Computed values

| formula | space group | case | theory | remark | result |
|---|---|---|---|---|---|
| AlN | - | Ir<sub>Al</sub> center, charge +2, atom: Al with 4 N at 1.86 to 1.95 Å, 3.0 Å from the defect | r2SCAN | - | Bader charge of Al (ground state) 2.40 e; change in the Bader charge of Al (from the perfect crystal) 0.00 e |
| removal of one bromine atom from an isolated GaBr<sub>3</sub> molecule to leave GaBr<sub>2</sub> | - | - | ωB97M-V//ωB97X-D3(BJ) | not checked against measurements | bond dissociation energy at 0 K 3.39 eV |
| Co monomer on Mo(110) with a quarter of the first-layer atoms replaced by In | - | - | transition-state theory on PBEsol with r2SCAN+rVV10's prefactor | not checked against measurements; the added element's arrangement is assumed | rate per path of hopping in the easiest direction (25 °C) 1.5e-08 s⁻¹; rate per path of hopping in the easiest direction (100 °C) 0.00019 s⁻¹; rate per path of hopping in the easiest direction (250 °C) 9.0 s⁻¹; rate per path of hopping in the easiest direction (400 °C) 3500 s⁻¹ |
| Ti vacancy on Al/Ti-terminated D022 Al3Ti(112) | - | ideal cut | RPBE | the same calculation in r2SCAN missed its lab check on pure metals' adatoms; uses lower magnetic states in which it wasn't relaxed; this ideal face wouldn't be stable in equilibrium | migration barrier (along [11-1]) 3.86 eV |
| Si(110) with a monolayer of F (one on each outermost Si atom) | - | etch step (*Si)SiF3 + *Si-F → *Si-*Si + SiF4(g) (SiF4 leaving, with a neighbour's F; once the site has reacted with 2 F2), 1.25 nm² cell | r2SCAN+rVV10 | this method missed its lab check on barriers; a higher saddle may lie on the way; may include the relief of strain in an etched pit; the saddle covers only a later part of the step; the saddle covers only part of the step | reverse barrier (from the adsorbed products) 2.22 eV |
| the aqueous conversion of [WO2(H2PO4)(OH)(H2O)2] (distorted octahedral, singlet, ligand bound by 1 phosphoryl O, protonated at phosphoryl O ×2) to [WO2(H3PO4)(OH)2(H2O)] (octahedral, singlet, ligand bound by 1 phosphoryl O, protonated at phosphoryl O ×3) | - | balanced by liquid water; ligand, in any protonation state: phosphate | r2SCAN-D4/SMD//B3LYP-D4 with no outer waters | not checked against measurements | standard Gibbs energy change at 25 °C 3.9 kJ/mol |
| a shorted capacitor of polar (Pca21) Hf0.5Zr0.5O2 (001) between TaN(110) electrodes | - | 8 cation planes thick, ordered alloy, rock-salt TaN strained to fit the film, abrupt single-domain model, polarization counted from cubic fluorite | PBEsol on r2SCAN+rVV10 geometries | not checked against measurements | out-of-plane electric field in the film (negative if it opposes the polarization) -3.4 MV/cm |
| GaP | - | Va<sub>Ga</sub>–Va<sub>P</sub> pair, charge -3, spin 1/2, about Cs symmetry | PBEsol on HSE06 geometries | - | net spin on all the Ga atoms 0.62 electrons; net spin on all the P atoms 0.37 electrons |
| ScSi | Cmcm | (131) surface, outer planes as cut: Si2/Sc/Sc/Si2 at depths of 0.0/0.4/1.7/2.1 Å, axes: 4.0 × 9.9 × 3.7 Å | optB88-vdW//rev-vdW-DF2 | not checked against measurements | surface energy (at mid-range chemical potentials) 1.87 J/m² |
| acid hydrolysis of the Si–N bond of Si(OH)<sub>2</sub>-NH in the Si(OH)<sub>2</sub>NH(SiH<sub>2</sub>NH)<sub>3</sub> ring (silicon nitride cluster model) with H<sub>3</sub>O⁺ in aqueous solution | - | 3 further explicit waters, etchant at 1 mol/L, associative path | ωB97M-V/C-PCM//B3LYP-D4 | this method missed its lab check; ωB97M-V's Si-N barriers are far below those from measured etch rates | Gibbs energy barrier at 25 °C (largest rise from the reactants or any minimum reached first) 38.6 kJ/mol; log10 of the Eyring rate per bond in s⁻¹ (25 °C, 1 mol/L of etchant) 6.0 |
| gas-phase dissociative ionization e⁻ + SiCl2(OSiMe3) → SiCl(OSiMe3) + Cl⁺ + 2 e⁻ | - | - | PBE0-D3(BJ)//ωB97X-D3(BJ) | not checked against measurements | thermochemical threshold energy at 0 K 15.93 eV |
| aqueous conversion of [Pb(NO3)(OH)(H2O)2] (roughly square pyramidal, singlet, ligand bound by 2 O) to [Pb(NO3)(OH)] (trigonal pyramidal, singlet, ligand bound by 2 O) | - | balanced by liquid water; ligand, in any protonation state: nitrate | LC-ωPBE-D3(BJ)/SMD//B3LYP-D4 with no outer waters | not checked against measurements | standard Gibbs energy change at 25 °C -5.8 kJ/mol |
| cubic ZrN | No. 225 | Ni<sub>Zr</sub> center | r2SCAN | not checked against measurements | solution energy (against bulk Ni and bulk Zr) 3.70 eV |
| ferroelectric orthorhombic HfO<sub>2</sub> | - | H<sub>i</sub> center, charge 0, spin 1/2, about C1 symmetry, nucleus: Hf with 7 O at 2.03 to 2.27 Å, 4.66 Å from the atom with the most spin | HSE06 | hardly checked against measurements for such a metal; this charge is never the stable one; the electron may be partly the host's own; the orbital term is left out, and may be large; the isotropic part lacks core polarization | isotropic ¹⁷⁷Hf hyperfine coupling a 20.5 MHz; axial ¹⁷⁷Hf hyperfine coupling b (A∥ = a + 2b) 0.64 MHz |
| the reactant complex of the gas-phase reaction Si(OCH3)3(CH2CH2CH3) + Si(O)(OSiH3)3 → Si(OCH3)3(CH2CH2CH2) + Si(OH)(OSiH3)3 | - | doublet; second reactant: a molecular model of a non-bridging oxygen, which is an Si-O radical; surface modeled: silica | r2SCAN-D4//ωB97X-D3(BJ) | not checked against measurements | enthalpy at 298 K relative to the separated reactants -43.5 kJ/mol |
| bare W(110) | - | reaction Hf(NMe2)4 → Hf(NMe2)3* + NMe2* (Hf(NMe2)4 = tetrakis(dimethylamido)hafnium) at a full inhibitor layer of diethyl sulfide (bound by Et2S → C2H5S* + C2H5*; 2.7 per nm²), 1.48 nm² cell, gas at 10 Pa | transition-state theory on rev-vdW-DF2//r2SCAN+rVV10 | not checked against measurements; the inhibitors move aside, over an unknown barrier; with estimated vibrations | log10 of the rate constant of the reaction from the adsorbed state in s⁻¹ (250 °C) -15.9 |